1. CH3OH* → CH2OH* + H* on ethylbenzene-precovered Ru(10-15) (1.8 molecules/nm²), 1.69 nm² cell, PhEt: ethylbenzene: harmonic transition-state theory on r2SCAN+rVV10//rev-vdW-DF2 (remark: the same calculation in rev-vdW-DF2 missed its lab check on clean surfaces' barriers) log10 of the forward rate constant in s⁻¹ at 200 °C 8.5, log10 of the forward rate constant in s⁻¹ at 300 °C 9.1, log10 of the forward rate constant in s⁻¹ at 400 °C 9.6, log10 of the backward rate constant in site⁻¹ s⁻¹ at 300 °C and unit coverages 4.8
2. amorphous InGaZnO4, O atom (bonded to 1 In, 1 Ga and 2 Zn; 2.98 Å from the defect) at interstitial H (charge +1; as a hydroxyl; nearest metals Ga at 2.4 Å, Zn at 2.5 Å, Zn at 2.7 Å, Zn at 2.8 Å and Ga at 2.9 Å): r2SCAN (remark: not checked against measurements; a learned potential made the glass; includes a lasting rearrangement of the glass; without the cell's charged background, about 0.2 eV higher per unit of positive charge; with the core hole its sign may differ) initial-state chemical shift of the O 1s binding energy from its mean in the defect-free film 0.44 eV, defect-induced initial-state shift in the O 1s binding energy of the same atom -0.23 eV
3. dehydrated a-SiO2 (strained, exposed Si sites, 1.4 free OH nm⁻²), Cl atom (in CH3AlCl; bonded to Al; accepting an H bond from O) of reacted AlMe2Cl (split into CH3AlCl (on O) and CH3 (on Si)), surface concentration Γ = 0.69 nm⁻²: PBEsol ΔSCF on r2SCAN+rVV10 geometries (remark: its lab check passed, but had no case like this; one small patch, and a learned potential made the glass; the surface is metastable, as it has a lower form; other products may be lower) BE(Cl 2p3/2) relative to E_vac of the surface prior to adsorption (single-line experimental calibration) 205.58 eV